First-principles data

orthorhombic Zr2Zn3In3 intermetallic (Pmmm, #47) by r2SCAN meta-GGA -> lattice constant a 4.247 Å, lattice constant b 4.252 Å, lattice constant c 8.425 Å
trigonal VSnS2Se2 (P-3m1, #164) by r²SCAN+D3(BJ) -> lattice constant a 3.552 Å, lattice constant c 12.00 Å
Nb2C (P-3m1), Al substituting for Nb, 1 in 18 by r2SCAN meta-GGA -> density of states within about 0.4 eV of the Fermi level 0.419 states/eV per atom
GaAl2N3 (Cc), (010) surface, 14.1 Å film by rev-vdW-DF2 (remark: doubtful: it includes the strain energy of another functional's geometry) -> surface energy 2.32 J/m2
CrCo5 (P1) by OFR2 (remark: doubtful) -> net moment 0.80 μB/atom
triclinic W2RuSe4 (tungsten ruthenium selenide) (P-1, #2), P_Se center (site 3 of 4), 1 in 16 by DFT (PBEsol) -> substitution energy 1.35 eV
HfZr2B6 (P6/mmm), Ti substituting for Zr, 1 in 12 by HSE06 hybrid DFT -> substitution energy 0.27 eV
monoclinic Ag2CdSnTe3Se (Cm, #8) by DFT-LDA -> energy of formation -0.16 eV/atom
Mg4NbRh5 (P4/mmm) by r2SCAN meta-GGA -> lattice constant a 3.142 Å, lattice constant c 15.35 Å
tetragonal CuInSn2 intermetallic (P4/mmm, #123), (110)-oriented surface, 11.3 Å film by r²SCAN+SOC -> density of states within about 0.2 eV of the Fermi level 0.444 states/eV per atom
cubic MgAg2Zn intermetallic (Fm-3m, #225), Ga_Mg center, 1 in 8 by SOGGA -> density of states within about 0.4 eV of the Fermi level 0.265 states/eV per atom
Cs2Fe4SbP3 (Amm2) by WC -> density of states within about 0.4 eV of the Fermi level 0.980 states/eV per atom
tetragonal ScRu2Ga2 intermetallic (P4/mbm, #127), (100)-oriented surface, 14.1 Å film by r2SCAN meta-GGA -> surface energy 2.14 J/m2
Nb2TaAu2 (Fmmm) by HSE06 hybrid DFT -> computed band gap 0.00 eV
tetragonal La4BiTe7 (lanthanum bismuth telluride) (P-4m2, #115), neutral V_Te center (site 4 of 5), 24-atom cell, from the pure elements by DFT (PBEsol) -> defect formation energy 3.34 eV
tetragonal MnPd9Au2 intermetallic (P4/mmm, #123), Zn_Au center, 1 in 4 by DFT (PBEsol) -> substitution energy -1.05 eV
hexagonal Au3Ag2In intermetallic (P-6m2, #187), (11-20)-oriented surface, 5.9 Å film by HSE12s (remark: doubtful: the cells may differ in a second way, such as a distortion that only some of them made, so their differences needn't come from the stated change) -> work function 4.53 eV
monoclinic In3GaAl2N6 (indium gallium aluminum nitride) (C2, #5), (100)-oriented surface, 5.0 Å film by DFT (PBEsol) -> computed smallest direct gap 0.754 eV
monoclinic Cr2AsPS8 (Cm, #8) by rVV10 -> volume 20.9 Å³/atom
triclinic La2W2O9 (lanthanum tungsten oxide) (P-1, #2), Gd_La center (site 1 of 2), 1 in 4 by PBEsol+U -> net spin moment of the cell 7 μB, largest spin moment on one atom 6.851 μB
L12 FePd3 (Pm-3m), (311) surface, 5.8 Å film by AM05 (remark: doubtful) -> spin polarisation near the Fermi level -50.49 %
monoclinic K2NaH3Cl6 (C2/m, #12) by DFT-LDA (remark: doubtful: it includes the strain energy of another functional's geometry) -> energy of mixing from KHCl2 and NaHCl2 in the R-3m structure 2.142 meV/atom
rhombohedral MgRh2Bi4 intermetallic (R-3m, #166) by r2SCAN meta-GGA -> lattice constant a 4.523 Å, lattice constant c 28.97 Å, density 10.35 g/cm³, mean distance to the nearest neighbour 2.790 Å, shortest distance between two atoms 2.736 Å
trigonal InGa2AlP4 (indium gallium aluminum phosphide) (P3m1, #156), Tl_In center, 1 in 4 by DFT (PBEsol) -> substitution energy 0.96 eV